Simulation summary

With r2SCAN, we obtain for an O atom (bonded to 1 In, 1 Ga and 2 Zn; to 2 In, 1 Ga and 2 Zn without the defect; 2.93 Å from the defect) at an O vacancy (charge 0; the missing O was bonded to 2 In and 1 Zn; nearest metals Zn at 1.3 Å, In at 2.1 Å, In at 2.2 Å, Ga at 2.9 Å and Ga at 3.0 Å) in amorphous In-Ga-Zn oxide (In:Ga:Zn = 2:1:3) (remark: not checked against measurements; a learned potential made the glass; with the core hole its sign may differ) an initial-state O 1s binding energy relative to the average for oxygen in the defect-free film of 0.10 eV and an initial-state ΔBE(O 1s) vs. the same atom without the defect of -0.10 eV. Calculations on Ta at the Al position in corundum (aluminum(III) oxide) (charge -1, spin 3/2, about C3 symmetry, nucleus: Al with 6 O at 1.87 to 1.99 Å, 2.69 Å from the atom with the most spin) with HSE06 (remark: the isotropic part lacks core polarization) yield an isotropic ²⁷Al HFCC of -2.78 MHz and a ²⁷Al anisotropic hyperfine constant b (A∥ = a + 2b) of 1.12 MHz. With r2SCAN+rVV10, we obtain for the reaction O-H* + SnEt4 → O-SnEt3* + C2H6 (first ligand exchange) on hydroxylated rutile SnO₂ (110) surface with terminal and bridging OH densities of 4.7 and 4.7 nm⁻² respectively (in-plane supercell area 1.29 nm²) (remark: not checked against measurements; other bonds change too; sensitive to the slab's thickness) a reaction energy after desorption of the gaseous product, relative to the separated reactants of -1.27 eV, an energy change from separated reactants to products still adsorbed on the surface of -1.52 eV and an energy required to desorb the gaseous product of 0.25 eV. Calculations on Ge at the Al position adjacent to Y at the Al position in 2H-aluminium nitride (charge 0, spin 1/2, about C1 symmetry, nucleus: N with 2 Al at 1.83 to 1.84 Å, 1 Ge at 1.91 Å and 1 Y at 2.19 Å, 1.91 Å from the atom with the most spin) with PBEsol on HSE06 geometries (remark: this charge is never the stable one) yield an isotropic part of the nitrogen-14 hyperfine tensor of 43.4 MHz, a ¹⁴N dipolar HFCC A_dip (A∥ = A_iso + 2A_dip) of 5.36 MHz and a spin density integrated over the atom's Voronoi cell of 0.118 electrons. With r2SCAN+rVV10, we obtain for acetylacetone (enol) adsorbed on amorphous Si3N4 with 4.3 F and 4.3 NH per nm² (coverage 0.86 per nm², intact) (remark: one small patch, and a learned potential made the glass; the surface is metastable, as it has a lower form) a Bader charge on the adsorbate (net, positive for electron loss) of 0.01 e and an adsorption-induced change in vacuum level, ΔE_vac of -0.75 eV. Calculations on an O atom (bonded to 2 In and 1 Ga; 3.43 Å from the defect) at an O vacancy with one H 4.1 Å away (charge -1; as H on metal; the missing O was bonded to 2 Ga and 1 Zn; the metals nearest to the vacant site are In at 2.0 Å, In at 2.1 Å, In at 2.4 Å, Ga at 2.8 Å and Ga at 3.5 Å) in amorphous InGaZnO4 with LAK on r2SCAN geometries (remark: such values missed their lab check; a learned potential made the glass; it may ionize in a larger cell; metals trap two of the electrons, and in HSE06 such forms are almost never as stable as charge +1) yield a ¹⁷O quadrupole coupling C_Q (eQV_zz/h) of 5.12 MHz. Calculations on AlH3(N(CH3)3) adsorbed on Al-terminated θ-CuAl2(001) precovered with 2.2 hfac per nm² (1.83 nm² cell, hfac: hexafluoroacetylacetonate) with rev-vdW-DF2 (remark: the surface itself rearranges; the layer rearranges into a lower form than its reference; the layer has a lower arrangement that the search missed; the search may have missed a lower arrangement of the layer) yield a shortest Al_ads–Al_surf distance of 2.86 Å, a shortest interfacial Al–Cu bond, adsorbate Al to surface Cu of 2.92 Å, a shortest interfacial H–Al bond, adsorbate H to surface Al of 1.75 Å, a length of the Al–N bond in the adsorbed state of 2.08 Å, a length of the C–N bond in the adsorbed state of 1.49 Å and a longest intra-adsorbate Al-H bond length of 1.75 Å. With r2SCAN, we obtain for cleavage through a sheet of Mn on Cu sites in the (111) plane of Cu (space group Fm-3m) (18.09 Mn per nm² or 1 per primitive cell of the plane, neutral cell, cut between atomic planes 2.06 Å apart, with Mn on the relaxed surface after cleaving) a Mn Bader charge of 0.12 e, a shortest Mn-Mn interatomic distance of 2.527 Å, a Mn height above the topmost host atom of 2.17 Å and a Mn site moment, m(Mn) of 3.55 Bohr magnetons. With r2SCAN+rVV10, we obtain for adsorbed Mn cluster of size n = 5 on Ta(110) (without surface reaction) (remark: this method missed its lab check; its magnetic state differs between methods) an E(heaped or upright) − E(flat-lying) of 1.31 eV. Calculations on tin-doped, cation-deficient ZnO, hexagonal BN-like polymorph with planarity enforced, 4.17% dopant and 4.17% compensating vacancies on cation sites (cell and ions relaxed to zero stress, single Zn₄₄Sn₂O₄₈ SQS cell) with r2SCAN+rVV10 (remark: not checked against measurements) yield an E − Ewz of 59.4 meV per formula unit. Calculations on a substitutional Te dopant adjacent to a substitutional Te dopant in c-elemental silicon (net spin moment: 0 μB for charge +2, 1 μB for charge +1) with r2SCAN (remark: it has rearranged away from the named sites; depends on the cell's size; such energies were too low in their lab check) yield a vertical emission energy for radiative electron capture at charge state +2 of 0.27 eV, a vertical optical transition energy for electron ionization at q = +1 of 0.33 eV, a vertical emission energy for radiative hole capture at charge state +1 of 0.45 eV and a Franck-Condon photoionization energy for hole release from charge +2 of 0.50 eV. With LC-ωPBE, we obtain for a near-interface Si dangling bond with three C back-bonds at SiO₂ on both polar faces of 4H-SiC, in model 3 (0.6 Å into the 4H-SiC from interface 1, the Si face, (0001), of 4H-SiC against SiO2, total charge 0, reaction: Si• + NH3 → Si-NH2 + H) (remark: one path at one site in one model; the dangling bond's spin starts on another atom; the bonds that change differ from those named; the released atom ends up bonded, not free; not checked against measurements) a barrier for the forward reaction of 0.80 eV, a back-reaction barrier, Eb,rev of 2.10 eV and a total-energy change from initial to final state of -1.30 eV. With r2SCAN+rVV10, we obtain for CdCl₂ on SnSe₂ (antiparallel heterobilayer, AbC BaC stacking) (stacking sequence read from the bottom up, capital letters denote anions, lattice-matched by strain) (remark: not checked against measurements) a top of the valence band at 0.25 of the distance from Γ to M referred to the vacuum level above of -6.269 eV, a fraction of the VBM probability density in layer 1 from the bottom of 100 %, a fraction of the VBM probability density in layer 2 from the bottom of 0.00 %, an EC(M) − E_vac,top of -5.181 eV, a layer-projected weight of the conduction band minimum (CBM) on layer 1 from the bottom of 99 % and a layer-projected weight of the conduction band minimum (CBM) on layer 2 from the bottom of 1 %. Calculations on an O atom (bonded to 2 Ga and 1 Zn at 1.87 to 1.94 Å) in amorphous Ga-Zn-O with Ga:Zn = 1:1 (non-defective cell, melt-quench realization 7) with LAK on r2SCAN geometries (remark: such values missed their lab check; a learned potential made the glass) yield a ¹⁷O quadrupole coupling C_Q (eQV_zz/h) of -3.32 MHz. With rev-vdW-DF2, we obtain for the reaction Al(C2H5)2(EtCp)* → Al(C2H5)(EtCp)* + C2H5* on Al-terminated NiAl(100) (remark: this method puts whole depositions too far uphill; an adsorbate's ring lies on the surface, and has nearly left its metal) a reaction energy with each species adsorbed separately of -0.35 eV. Calculations on SiMeCl3 adsorbed on bare monoclinic ZrO2(-111) (coverage 0.75 per nm², reacted: split into SiCH3Cl2 (on O and Zr) and Cl (on Zr), 1 Si-Cl bond opened) with RPBE-D3//r2SCAN+rVV10 (remark: not checked against measurements; other products may be lower) yield a reactive adsorption energy from the gas (negative if exothermic) of -2.17 eV.